- silicon-rich hydrogenated amorphous silicon nitride (SiN:H) with 13% H (modelled as Si52N56H16), reaction Si-Si + H2 → Si-H + H-Si of one molecule with one Si-Si bond, at one 2.6 Å bond picked for a low transition state, with the attacked Si bonded to 2 N and 2 Si, and the leaving Si to 1 N and 3 Si at angles of 109°, 112° and 126° to the bond: r2SCAN+rVV10 (remark: this method missed its lab check on reaction energies; the glass is a bond-switching model) reaction energy ΔE referenced to the isolated molecule and the bare glass, negative if favorable -0.13 eV
- cubic diamond (C), point defect Au_C, charge -1, spin 1, about C3v symmetry, nucleus: Au with 6 C at 1.89 to 2.54 Å, part of the defect and with the most spin: PBEsol on HSE06 geometries (remark: transition-metal guests' couplings missed their lab check; the orbital term is left out, and may be large) isotropic hyperfine parameter a for ¹⁹⁷Au -31.0 MHz, gold-197 anisotropic hf parameter b (A∥ = a + 2b) -17.6 MHz